Computed values

## C at the Σ3 (112)[1-10] symmetric tilt grain boundary in bcc W, one solute atom per 0.74 nm²
DFT (PBEsol) results
remark: the same calculation in r2SCAN missed its lab check
E_seg,min (from a bulk W interstitial site, negative if bound): -1.67 eV